First-principles data

crystal  system  functional  remark  domain-wall motion barrier without the defect, for the same wall area [eV]
La substituting for Hf paired with an O vacancy at the 180° domain wall on (100) in polar orthorhombic (Pca2₁) Hf$_{0.5}$Zr$_{0.5}$O$_2$  with the tetragonal pattern reversed and the polar layers in register, cations ordered in planes that alternate along c, charge +1, defect at (0, 0, 0) and (-0.25, -0.25, 0.25) of the non-polar parent's cell, 3-fold O site, one defect per 51 Å² of wall, wall moving with oxygen crossing the cation plane  r2SCAN+rVV10  not checked against measurements  0.112
proton bound to O at the head-to-tail 90° domain wall on (011) in polar orthorhombic (Pca21) HfO2  a twin that exchanges b and c, by the operation (a,c,b), charge +1, defect at (0.25, 0.75, 0.25) of the non-polar parent's cell, O site 3-fold in one domain and 4-fold in the other, one defect per 74 Å² of wall, wall moving with oxygen staying in its cation tetrahedron  r2SCAN+rVV10  not checked against measurements  0.069
O on the N site at the 180° domain boundary on the (10$\bar{1}$0) plane in wurtzite AlN  zigzag IDB*, +2% biaxial strain perpendicular to c, q = +1, 93 Å² of wall per defect, moving wall constrained to stay flat  LDA on r2SCAN+rVV10 geometries  not checked against measurements  2.367
Sc_Al + V_N complex at the (10$\bar{1}$0)-plane 180° domain wall in wurtzite AlN  IDB* zigzag wall, q = +1, defect sites (0.333, 0.667, 0) and (-0.333, 0.333, 0) in the paraelectric reference cell, 185 Å² of wall per defect, wall kept planar as it moves  LDA on r2SCAN+rVV10 geometries  not checked against measurements  5.791
V_O at the 180° (100) DW in polar o-phase Hf$_{0.5}$Zr$_{0.5}$O$_2$ (Pca2_1)  with the tetragonal pattern reversed and the polar layers in register, cations ordered in planes that alternate along c, charge 0, defect at (0.25, 0.75, 0.25) of the non-polar parent's cell, 3-fold O site, one defect per 51 Å² of wall, wall moving with oxygen crossing the cation plane  LDA on r2SCAN+rVV10 geometries  not checked against measurements  0.138
O vacancy at the 180° domain wall on (100) in tetragonal PbTiO$_3$  biaxially clamped to SrTiO$_3$ along a and b, defect charge state +2, located at (0.5, 0.5, 0) of the paraelectric parent cell, periodic wall area 65 Å² per defect, wall moved without bending  LDA on r2SCAN+rVV10 geometries  not checked against measurements; may not be converged with the cell's length  0.360
a vacancy of N at the 180° domain wall on (10-10) in wurtzite AlN  the zigzag inversion boundary IDB*, charge +1, one defect per 185 Å² of wall, wall moving held flat  LDA on r2SCAN+rVV10 geometries  not checked against measurements  5.791
Y substituting for Hf at the 180° domain wall on (010) in ferroelectric orthorhombic (Pca2_1) Hf$_{0.5}$Zr$_{0.5}$O$_2$  same tetragonal pattern in both domains, no polar-layer offset, cation species alternating by plane along [001], defect charge -1, site (0, 0, 0) of the nonpolar parent cell, wall area per defect 53 Å², wall moving by the shift-inside path (O stays within its cation tetrahedron)  r2SCAN+rVV10  not checked against measurements  0.141
H substituting for O at the 180° domain wall on (010) in ferroelectric orthorhombic (Pca2_1) Hf$_{0.5}$Zr$_{0.5}$O$_2$  wall: locally Pbca with tetragonal pattern reversed and polar layers in register, cation order: alternating planes along c, charge: +1, defect position: (0.25, 0.75, 0.25) in nonpolar parent cell, site: O (CN 3), wall area per defect: 53 Å², wall motion: O crosses cation plane  HSE06 on r2SCAN+rVV10 geometries  not checked against measurements  0.849
lanthanum substituted for hafnium and complexed with one oxygen vacancy at the head-to-tail 90° (011) domain boundary in orthorhombic HfO$_2$ (space group Pca21)  a twin that exchanges b and c, by the operation (a,c,b), charge +1, defect at (0.5, 0, 0.5) and (0.25, -0.25, 0.75) of the non-polar parent's cell, 3-fold O site, one defect per 74 Å² of wall, wall moving with oxygen staying in its cation tetrahedron  HSE06 on r2SCAN+rVV10 geometries  not checked against measurements  0.060
V_O at the 180° (010) DW in polar o-phase HfO$_2$ (Pca2_1)  with the tetragonal pattern kept and the polar layers in register, at -1% biaxial strain across the polar axis, charge +2, defect at (0.25, 0.75, 0.25) of the non-polar parent's cell, 3-fold O site, one defect per 53 Å² of wall, wall moving with oxygen staying in its cation tetrahedron  LDA on r2SCAN+rVV10 geometries  not checked against measurements  0.128
Al in place of Hf paired with a vacancy of O at the 180° domain wall on (010) in polar orthorhombic (Pca21) Hf0.5Zr0.5O2  with the tetragonal pattern kept and the polar layers in register, cations ordered in planes that alternate along c, charge +1, defect at (0, 0, 0) and (-0.25, -0.25, 0.25) of the non-polar parent's cell, 3-fold O site, one defect per 53 Å² of wall, wall moving with oxygen staying in its cation tetrahedron  LDA on r2SCAN+rVV10 geometries  not checked against measurements  0.080
Al substituting for Zr paired with an O vacancy at the 180° domain wall on (100) in polar orthorhombic (Pca2₁) ZrO$_2$  with the tetragonal pattern reversed and the polar layers in register, charge +1, defect at (0, 0, 0) and (-0.25, -0.25, 0.25) of the non-polar parent's cell, 3-fold O site, one defect per 51 Å² of wall, wall moving with oxygen crossing the cation plane  LDA on r2SCAN+rVV10 geometries  not checked against measurements  0.103